DFT results

According to CCSD(T)//PBE0-D3(BJ), the gas-phase reaction ZrCl2(OiPr)2 → ZrCl2(OiPr) + OiPr (remark: not checked against measurements) has a bond dissociation enthalpy at 298 K of 498.2 kJ/mol.

According to a collision-limit estimate on CCSD(T)//PBE0-D3(BJ), the gas-phase reaction Cu(nacnac)(py) → Cu(nacnac) + pyridine (nacnac: N,N'-dimethyl-2,4-pentanediiminato, py: pyridine) (remark: not checked against measurements) has a log10 of an upper bound on the high-pressure rate constant in s⁻¹ (200 °C) of 8.2, a log10 of an upper bound on the high-pressure rate constant in s⁻¹ (300 °C) of 10.0 and a log10 of an upper bound on the high-pressure rate constant in s⁻¹ (400 °C) of 11.3.

At the ωB97X-D3(BJ) level, gas-phase silyl group transfer between NbI<sub>5</sub> and SiH<sub>4</sub> producing Nb(SiH<sub>3</sub>)I<sub>4</sub> and HI shows a Nb-Si distance (new bond in the first product) of 2.61 Å, a Nb-Si Mayer bond order (new bond in the first product) of 0.93, a Hirshfeld charge on the Nb in the first product of 0.41 e, a H-I distance (new bond in the second product) of 1.61 Å and a H-I Mayer bond order (new bond in the second product) of 0.99.

At the LDA level, wurtzite Al<sub>0.67</sub>Sc<sub>0.33</sub>N doped with 8.33% B on the cation sites ((0001) growth plane, -1% biaxial strain, disorder represented by a single quasi-random Al<sub>28</sub>Sc<sub>16</sub>B<sub>4</sub>N<sub>48</sub> supercell) (remark: the same calculation in r2SCAN+rVV10 missed its lab check) shows an optical permittivity perpendicular to c of 5.54 and an optical permittivity along c of 5.82.

At the rev-vdW-DF2//r2SCAN+rVV10 level, the reaction Si (adatom) + Sb (top layer) → Si (top layer) + Sb (adatom) (an adatom's exchange into the top layer) on clean Si(001)-2x1, Sb top layer (surface cell area 2.36 nm²) (remark: not checked against measurements) shows an activation barrier of 0.61 eV and a reverse barrier of 0.87 eV.

At the ωB97X-D3(BJ) level, gaseous InMe(NMe3)⁺ (doublet, cation of: methyl(trimethylamine)indium) shows a Hirshfeld charge on the In atom of 0.60 e, a Hirshfeld charge on the methyl ligand of -0.01 e, a Hirshfeld charge on the trimethylamine ligand of 0.41 e, a Hirshfeld spin population on the In atom of 0.61, a Hirshfeld spin population on the methyl ligand of 0.30 and a Hirshfeld spin population on the trimethylamine ligand of 0.08.

At the r2SCAN+rVV10 level, HCl adsorbed on the bare (111) facet of Pt (molecular adsorption, coverage 0.94 nm⁻²) (remark: at best metastable, as a reacted form is lower in r2SCAN+rVV10) shows a deformation energy of the surface of 0.01 eV, a deformation energy of the adsorbate of 0.01 eV, an interaction energy of the deformed adsorbate and surface of -0.37 eV, a nonlocal dispersion term of the adsorption energy of -0.18 eV, a zero-point energy change on adsorption of 0.02 eV and a highest harmonic wavenumber of the adsorbate of 2700 cm-1.

According to HSE06 ΔSCF on r2SCAN geometries, a hydroxyl's O at an O vacancy holding two H (charge +2) in a-InGaZnO (In:Ga:Zn = 1:3:2) (remark: a learned potential made the glass; some sites include a lasting rearrangement of the glass) has a scatter (1σ) of the core-level O 1s binding-energy shift (over 6 sites) of 0.57 eV.

According to r2SCAN+rVV10//rev-vdW-DF2, the AlH<sub>3</sub>/Ni(111) adsorption system (remark: the same calculation in rev-vdW-DF2 missed its lab check) has an adsorption energy (negative if bound) of -2.78 eV and a formation energy (against Al(s) and H2(g)) of -1.24 eV.

At the optB88-vdW//rev-vdW-DF2 level, cyclo[CCH(O)CHCHCH](ads) on Rh(211) (remark: the same calculation in rev-vdW-DF2 missed its lab check) shows a formation energy (against H2O(g), CH4(g) and H2(g)) of 5.13 eV.

At the ωB97M-V//r2SCAN+rVV10 level, the reaction N-H* + IMe → N* and (IMe·H)* (IMe = 1,3-dimethylimidazol-2-ylidene) on amorphous Si<sub>3</sub>N<sub>4</sub> film surface with NH<sub>2</sub> and NH site densities of 4.3 and 4.3 nm⁻², respectively (1.16 nm² surface unit cell) (remark: not checked against measurements; its edge-sharing tetrahedra may be unusually reactive; one patch of a glass that a learned potential made; the slab has a lower form) shows a reaction energy (from the separated reactants to the adsorbed products) of -0.56 eV.

At the r2SCAN molecular dynamics level, the recoil ejection of F from the surface of tungsten (110) (clean starting surface, added fluorine coverage 10.6 nm⁻²) (single trajectory, topmost F bonded to 2 W atoms of the slab and given 5.636 eV of kinetic energy along the outward normal, 0.85 nm² supercell, T = 0 K) shows a greatest force pulling the F back of 3.41 eV/Å, a rise of the F at the greatest force of 0.62 Å, an angle of its flight from the normal (as the F comes clear) of 0 degrees, a kinetic energy of its lateral motion (as the F comes clear) of 0.00 eV, a kinetic energy of the slab (as the F comes clear) of 0.20 eV and a largest displacement in the slab (as the F comes clear) of 0.16 Å.

At the r²SCAN level, Hf<sub>0.5</sub>Zr<sub>0.5</sub>O<sub>2</sub>:Be (Pca2₁, 9.38% cation-site substitution, 4.69% of O sites vacant for charge balance) (cell and ions relaxed to zero stress, single Zr<sub>15</sub>Hf<sub>14</sub>Be<sub>3</sub>O<sub>61</sub> SQS cell) (remark: not checked against measurements) shows a lattice constant a of 5.246 Å, a lattice constant b of 5.019 Å and a lattice constant c of 5.088 Å.

According to scalar-relativistic ωB97M-V, the ruthenium–iodine neutral-atom pair in isolation (lowest state found, referenced to the free atoms) (remark: not checked against measurements) has an interaction energy (0.8 Å apart) of 652.7 eV, an interaction energy (0.9 Å apart) of 412.7 eV, an interaction energy (1 Å apart) of 267.5 eV, an interaction energy (1.1 Å apart) of 175.0 eV, an interaction energy (1.2 Å apart) of 114.1 eV and an interaction energy (1.3 Å apart) of 74.30 eV.

At the ωB97M-V/SMD//B3LYP-D4 level, the aqueous cleavage of the Si-C bond of SiF-CH2 at a corner of the cage Si4(CH2)6, whose other corners bear H (a cluster model of SiC) by water (in pure water, 3 extra waters treated explicitly, associative pathway other than the most favorable one found) (remark: this method missed its lab check) shows a Gibbs energy barrier at 25 °C (largest rise from the reactants or any minimum reached first) of 198.7 kJ/mol.

According to r2SCAN-D4//ωB97X-D3(BJ), the gas-phase dissociative electron attachment e⁻ + ZnCl(OH) → ZnCl⁻ + OH (remark: not checked against measurements) has a thermochemical threshold energy at 0 K of 1.97 eV.

According to r2SCAN+rVV10, one Bi atom on free-standing monolayer 1H-WS2 with two S vacancies, one in each face and as close as they can be (remark: this method missed its lab check; a lower state that displaces an atom of the sheet isn't counted) has a binding energy (at its deepest site, against the free atom, positive if bound) of 2.26 eV, an energy relative to bulk Bi (at its deepest site) of 0.29 eV and an energy relative to an adatom on the pristine sheet (at its deepest site) of -1.98 eV.

At the r2SCAN with HSE06 band edges level, the point defect Mg<sub>Ge</sub> in hexagonal GeO<sub>2</sub> (best-case growth conditions for incorporation, μ_Mg = -5.38 eV and μ_Ge = -3.08 eV with the elemental standard states as zero) (remark: an unsure finite-size correction; not checked against measurements) shows a formation energy with Fermi level at valence band top (charge +4) of -1.59 eV.

According to r2SCAN+rVV10, the reaction Mo(CO)6 → Mo(CO)5* + CO at a full inhibitor layer of butylamine (bound by BuNH2 + OH* → C4H10N* + H2O; 3.6 per nm²) on a-Al<sub>2</sub>O<sub>3</sub> (7.2 OH/nm²) (1.11 nm² surface unit cell) (remark: not checked against measurements; one patch of a glass that a learned potential made; the separated products may be too high; the slab has a lower form) has a reaction energy (from the separated reactants to the separated products) of 0.70 eV.

According to harmonic transition-state theory on optB88-vdW//rev-vdW-DF2, SiH<sub>2</sub>CH<sub>2</sub>CHCH<sub>2</sub>* → CH<sub>2</sub>CHCH<sub>2</sub>* + SiH<sub>2</sub>* on Co/Si-terminated CoSi<sub>2</sub>(110) (remark: the same calculation in rev-vdW-DF2 missed its lab check on barriers; the barrier may be too low, as DFT didn't follow the whole path; a much lower path may exist) has a log10 of the forward rate constant in s⁻¹ (200 °C) of 2.3, a log10 of the forward rate constant in s⁻¹ (300 °C) of 4.5, a log10 of the forward rate constant in s⁻¹ (400 °C) of 6.0 and a log10 of the backward rate constant in s⁻¹ (300 °C, per site at unit coverages) of 8.3.

According to ωB97X-D3(BJ), the gas-phase reaction SiCl(CH3)3 + cyclo[OSiH2OSiH2] → Si(CH3)3(OSiH2OSiH2Cl) (second reactant: a molecular model of a siloxane ring of two Si; surface modeled: silica) has a Si-Cl distance (broken bond, in the product) of 4.20 Å, a Si-Cl Mayer bond order (broken bond, in the product) of 0.00, a Si-O distance (new bond in the product) of 1.66 Å, a Si-O Mayer bond order (new bond in the product) of 1.03, a Si-Cl distance (new bond in the product) of 2.06 Å and a Si-Cl Mayer bond order (new bond in the product) of 1.11.

According to ωB97M-V//ωB97X-D3(BJ), the gas-phase dissociation GaH2(OH2)⁺ → GaH(OH2)⁺ + H (remark: not checked against measurements) has a dissociation energy at 0 K of 3.37 eV.

At the ωB97M-V/C-PCM//B3LYP-D4 level, the Si–Cl bond-breaking reaction of SiCl<sub>3</sub>-Cl with HF in water (explicit solvation by 3 further H2O, 1 mol dm⁻³ etchant, by an associative mechanism) (remark: this method missed its lab check) shows a Gibbs energy of the reactant complex relative to the separated reactants (25 °C) of 36.2 kJ/mol, a Gibbs energy of the first transition state relative to the separated reactants (Si-F forms and 2 H transfers, 25 °C) of 67.2 kJ/mol, a Gibbs energy of the intermediate relative to the separated reactants (adduct, 25 °C) of 10.0 kJ/mol, a Gibbs energy of the second transition state relative to the separated reactants (Si-Cl breaks, 25 °C) of 20.4 kJ/mol and a Gibbs energy of the product complex relative to the separated reactants (25 °C) of -4.2 kJ/mol.

At the r²SCAN level, an In atom (bonded to 5 O; 3.84 Å from the defect) at an O vacancy holding one H (charge +1; as H on metal; the missing O was bonded to 3 In and 1 Zn; nearest metals Zn at 2.1 Å, In at 2.1 Å, In at 2.6 Å, In at 3.1 Å and In at 3.2 Å) in amorphous ternary oxide containing indium and zinc in a mole ratio of 1 to 2 (remark: such values missed their lab check, which had only other elements; a learned potential made the glass; the sign means little, as η is near 1) shows a quadrupole coupling C_Q of ¹¹⁵In of -173 MHz and a field-gradient asymmetry η of 0.95.

According to rev-vdW-DF2, HCl adsorbed on Cl-precovered Ru(0001) with 6.9 Cl atoms per nm² (1.02 nm² surface supercell) (remark: an adsorbed state may be short-lived) has a net Bader charge on the adsorbate of -0.02 e, a work function change on adsorption of 0.41 eV and a highest harmonic wavenumber of the adsorbate of 2633 cm-1.

At the a collision-limit estimate on ωB97M(2)//PBE0-D3(BJ) level, the gas-phase reaction Be(OH)2 → Be(OH) + OH (remark: not checked against measurements) shows a log10 of an upper bound on the high-pressure rate constant in s⁻¹ (200 °C) of -45.2, a log10 of an upper bound on the high-pressure rate constant in s⁻¹ (300 °C) of -34.3 and a log10 of an upper bound on the high-pressure rate constant in s⁻¹ (400 °C) of -26.7.

At the r2SCAN on r2SCAN+rVV10 geometries level, a C atom (bonded to 3 H and O) of intact adsorbed MeOH on clean Ge(100)-p(2×2) surface with asymmetric dimers (at a coverage of 0.78/nm²) shows a Bader charge of C (ground state) of 0.40 e.

According to r2SCAN+rVV10, the reaction O-H* + HfCp(NMe2)3 → O-Hf(C5H5)(NMe2)2* + HNMe2 (HfCp(NMe2)3 = (cyclopentadienyl)tris(dimethylamido)hafnium) at a full inhibitor layer of methanesulfonic acid (bound by MeSO3H + OH* → CH3SO3* + H2O; 4.2 per nm²) on amorphous HfO2 with 6.7 OH per nm² (1.19 nm² cell) (remark: not checked against measurements; a product has no bond to the surface, and might desorb; a surface atom is drawn up, over an unknown barrier; one patch of a glass that a learned potential made) has a reaction energy (from the separated reactants to the adsorbed products) of 0.38 eV and a reaction energy (from the separated reactants to the separated products) of 0.47 eV.

At the PBEsol level, a (110) superlattice of rutile TiO2 and GeO2 (1 and 3 cation planes in turn, stress-free, space group Pmm2) (remark: not checked against measurements) shows a lowest zone-center optical phonon (48-atom cell, no LO-TO splitting) of 81 cm-1 and a highest zone-center optical phonon (48-atom cell, no LO-TO splitting) of 842 cm-1.

According to r2SCAN+rVV10, wurtzite GaN with B on 4.17% of the cation sites ((0001) film at +1% biaxial strain, one quasi-random Ga46B2N48 cell, uniform polarization reversal through the layered hexagonal structure) (remark: not checked against measurements) has a switching barrier of 496.5 meV per formula unit and an energy of the reversed state relative to the start, with the dopants left in place of 0.0 meV per formula unit.

At the rev-vdW-DF2 level, Sn(NMe2)4 adsorbed on TiN(111), with a full layer of O in the places of the next N (molecular adsorption, coverage 1.08 nm⁻²) (remark: not checked against measurements; an idealized termination; a bond of the surface opens) shows an adsorption energy (negative if bound) of -1.54 eV.

At the r2SCAN+rVV10 level, the etch step (*O)SiF3 + CHF3(g) → *OCHF2 + SiF4(g) (CHF3 breaking the last Si-O back bond; once the site has reacted with 2 HF) on SiO<sub>2</sub>(101) (α-cristobalite, 4.9 F/nm²) (1.63 nm² supercell) shows a highest occupied level of the slab (before the step, relative to vacuum) of -9.17 eV, a lowest unoccupied level of the slab (before the step, relative to vacuum) of -2.26 eV and a change in the cell's outward dipole (at the transition state, from the surface before the step) of -0.01 e Å.